Computed values

[PBEsol] double perovskite MoCaBa₂O₆: bulk modulus = 123 GPa